First-principles data

Calculations on ordered Mg₀.₈Zn₀.₂O(100) surface (C2/m) (4.3 Å film) with SevenNet-l3i5+D3(BJ) (machine-learned potential) yield a surface energy of 3.26 J/m2. Calculations on GeBi₂Se₂Te₂(101̄1) surface (R3̄m) (3.6 Å film) with r2SCAN meta-GGA (remark: doubtful: it includes the strain energy of another functional's geometry) yield a surface energy of 0.32 J/m2. With DFT-LDA, we obtain for a (100) slab of lithium nickel oxide (LiNiO₂) (C2/m) (9.5 Å film) (remark: doubtful: it includes the strain energy of another functional's geometry) a surface energy of 1.65 J/m2. Calculations on the (001) surface of MoCrSi2 (P21) (14.1 Å film) with PET-OMat-S (machine-learned potential) yield a surface energy of 2.13 J/m2. Calculations on the (11-20) surface of wurtzite AlAs (P63mc) (4.0 Å film) with PET-OMat-S (machine-learned potential) yield a surface energy of 0.56 J/m2. Calculations on ordered Ta₀.₅Nb₀.₅N(010) surface (Pmc2₁) (17.2 Å film) with rev-vdW-DF2 (remark: doubtful: it includes the strain energy of another functional's geometry) yield a surface energy of 1.27 J/m2. Calculations on ordered Ga₀.₇₅Al₀.₂₅N(112̄0) surface (P3m1) (6.3 Å film) with AM05 (remark: doubtful: it includes the strain energy of another functional's geometry) yield a surface energy of 1.97 J/m2. Calculations on Pd₃CuSn₄(101̄0) surface (P3̄m1) (7.1 Å film) with MACE-MPA-0 (machine-learned potential) yield a surface energy of 0.73 J/m2. With PET-MAD-S 1.6 (machine-learned potential), we obtain for α-calcium fluoride(111) surface (6.2 Å film) a surface energy of 0.50 J/m2. In experiments on the (111) surface of CaF2 (Fm-3m), the surface energy is 0.45 J/m² ((111) face, 298 K). With WC, we obtain for HfCoNiSi₂(010) surface (C2/m) (3.7 Å film) (remark: doubtful: it includes the strain energy of another functional's geometry) a surface energy of 2.51 J/m2. With optB86b-vdW, we obtain for a (100) slab of tin monophosphide (SnP) (I4mm) (11.6 Å film) (remark: doubtful: it includes the strain energy of another functional's geometry) a surface energy of 0.73 J/m2. Calculations on CuSn₄(110) surface (Ccce) (8.3 Å film) with r²SCAN+SOC (remark: doubtful: it includes the strain energy of another functional's geometry) yield a surface energy of 0.39 J/m2.